First-principles data

At the optB88-vdW//rev-vdW-DF2 level, loss of one H atom from adsorbed Si₃H₈ to the surface, forming SiH₃SiH₂SiH₂* and H*, on Si-terminated Mo₃Si(110) (remark: the same calculation in rev-vdW-DF2 missed its lab check; it probably has a faster way to split) shows a forward barrier E_a,fwd, referenced to the adsorbed reactant of 0.17 eV and an energy of the activated complex relative to the reactant in the gas phase of -1.79 eV. According to rev-vdW-DF2, splitting of HCOOH* into HCO* and OH* on the (110) face of molybdenum with preadsorbed bromine at 5.3 × 10¹⁴ cm⁻² (1.12 nm² cell) (remark: the layer rearranges into a higher form than its reference, and a lower one may exist) has a r(C···O) of the scissile bond in the transition structure of 1.87 Å, a ν_imag of the transition state (magnitude, slab frozen) of 364 cm^-1, a Bader charge on the adsorbate in the transition state (net) of -1.18 e and a ZPE difference between transition state and initial state of -0.07 eV. At the r2SCAN+rVV10 level, the etch step (*O)3Ti(OH) + HCl(g) → (*O)3TiCl + H2O(g) (HCl replacing OH; Ti in place of the reacting Si atom) on hydroxylated (101) face of α-cristobalite (SiO₂) bearing 4.9 Q³ silanols per nm² (1.63 nm² cell) (remark: this method missed its lab check on barriers; a higher saddle may lie on the way; the saddle covers only a later part of the step; the saddle covers only part of the step) shows a reverse activation energy relative to the adsorbed products of 0.25 eV. At the PBEsol on HSE06 geometries level, the As_Si–Fᵢ pair in diamond cubic Si in Fd3̄m (charge +1, spin 1/2, about Cs symmetry, nucleus: Si with 4 Si at 2.34 to 2.36 Å, 5.51 Å from the atom with the most spin, mean of 2 alike) (remark: this charge is never the stable one; probably depends on the cell's size) shows a spin density integrated over the atom's Voronoi cell of 0.011 electrons. According to PBEsol on r2SCAN+rVV10 geometries, a freestanding (001)-oriented nonpolar Pbcn HfO₂ thin film with a thickness of 6 cation layers (indexed on a 4.9 × 5.7 × 5.2 Å cell, with 2 H2O taken up on each face per 28 Å² cell) (remark: the same calculation in r2SCAN+rVV10 missed its lab check) has a surface energy per unit area (mean of both faces, relative to the crystal and free H2O at 0 K) of -0.3 J/m^2 and a mean H₂O uptake energy per molecule, relative to the adsorbate-free film (negative if downhill) of -1.732 eV. At the HSE06 on r2SCAN geometries level, an O atom (bonded to 2 In, 1 Ga and 1 Zn; 2.84 Å from the defect) at an O vacancy (charge 0; the missing O was bonded to 2 In and 1 Ga; nearest metals Ga at 1.2 Å, In at 1.8 Å, In at 2.6 Å, Ga at 3.3 Å and Zn at 3.6 Å) in low-density amorphous InGaZnO₄ (5.53 g/cm³) (remark: such values missed their lab check; a learned potential made the glass) shows a ¹⁷O quadrupolar coupling constant C_Q of 3.75 MHz. According to harmonic transition-state theory on rev-vdW-DF2, the reaction Ru(C6H6)(tmm)* → Ru(cyclo[CCHCHCHCHCH])(tmm)* + H* on Ru(0001) (tmm: trimethylenemethane) (remark: this method missed its lab check on barriers) has a log10 k_f(200 °C) in s⁻¹ of 6.6, a log10 k_f(300 °C) in s⁻¹ of 7.6, a log10 k_f(400 °C) in s⁻¹ of 8.3, a log10 of the reverse rate constant in s⁻¹ at 300 °C, per site at unit coverages of -20.9 and a log10 of the reaction probability per incident gas molecule at 300 °C of 0.0. According to LAK on r2SCAN geometries, an In atom (bonded to 6 O; 3.86 Å from the defect) at an O vacancy holding one H (charge +1; as H on metal; the missing O was bonded to 3 In; nearest metals In at 2.1 Å, In at 2.1 Å, In at 2.6 Å, In at 3.3 Å and Zn at 3.5 Å) in amorphous phase of In-Ga-Zn-O with 2:1:2 cation stoichiometry (remark: such values missed their lab check, which had only other elements; a learned potential made the glass) has a ¹¹⁵In quadrupolar coupling constant C_Q of -298 MHz. At the r2SCAN+rVV10//rev-vdW-DF2 level, Hf(NH₃)F adsorbed on HfN(100) exposing both Hf and N atoms (remark: the same calculation in rev-vdW-DF2 missed its lab check; the program warned about an electronic state) shows a ΔE_form (ref. Hf(s), HF(g), NH₃(g), H₂(g)) of -2.16 eV. At the r2SCAN+rVV10//rev-vdW-DF2 level, cyclo[CH(O)CHCHCHCHCH]* + O* → cyclo[CCHCH(O)CHCHCH]* + OH* on Ir(211) (remark: the same calculation in rev-vdW-DF2 missed its lab check) shows an activation barrier from reactants adsorbed at infinite separation of 1.56 eV. According to rev-vdW-DF2, solid Rh(C15H21Si) (C15H21Si has SMILES CC1=C(C)C(C[Si](C)(C)c2ccc[cH-]2)=C1C) (molecular crystal, space group P-1, 4 formula units per primitive cell, hypothetical packing copied from the Co analogue) (remark: this method missed its lab check on differences between like compounds; this functional's sublimation energies depend on the pseudopotentials) has an electronic sublimation energy (no vibrational corrections) of 105.9 kJ mol⁻¹, a ΔH_subl at 298 K (est., static energy less 2RT) of 101.0 kJ mol⁻¹, a cohesive energy of the crystal relative to unrelaxed molecules of 108.0 kJ mol⁻¹ and a single-molecule energy change on optimisation in vacuo from the solid-state geometry of -2.1 kJ mol⁻¹. According to rev-vdW-DF2, Br_Ni in NiAl(110) (Al/Ni-terminated, site depth 0.2 Å) (Br relaxes off the site) (remark: this method missed its lab check on pure metals) has an E_sub (Br from HBr(g) − ½ H₂(g), Ni to FM bulk Ni) of -0.63 eV and a segregation energy ΔE_seg referenced to a like site 4.2 Å beneath the surface (negative values favour this site) of -5.36 eV. At the ωB97M-V/SMD//B3LYP-D4 level, the aqueous cleavage of the Si-N bond of Si(NH2)3-NHSi(OH)3 (a cluster model of silicon nitride) by F⁻ (3 further explicit waters, etchant at 1 mol/L, associative path) (remark: this method missed its lab check) shows a relative Gibbs energy of intermediate 4 (adduct, 25 °C, separated reactants taken as zero) of 23.1 kJ mol⁻¹, a relative Gibbs energy of transition state 5 (Si–N scission, 25 °C, separated reactants = 0) of 30.9 kJ mol⁻¹ and a G_rel of the product complex (25 °C, reference: infinitely separated reactants) of -33.2 kJ mol⁻¹. At the optB86b-vdW level, a parallel bilayer of HfS2 on H-MoTe2 midway between AbA BcA and AbA CaB stacking (sites lettered from the bottom, anions in capitals, strained to a common lattice) (remark: not checked against measurements; rough, as the gap is nearly or fully closed) shows an electrostatic potential difference (vacuum above minus vacuum below) of -302.8 mV. According to RPBE, Nb_Co in hcp Co has a solute local moment of -0.6 μB and a total magnetization change on defect formation of -4.9 μB. At the B3LYP-D4/C-PCM with no outer waters level, [Co(NO₂)(H₂O)₄]+ (solvent: water) (distorted octahedral, quartet, ligand bound by 2 O; ligand, in any protonation state: nitrite) shows an interatomic distance from Co to the ligand's O donor atom of 2.174 Å, a shortest Co–OH2 bond length of 2.102 Å and a longest Co–O(aqua) distance of 2.107 Å.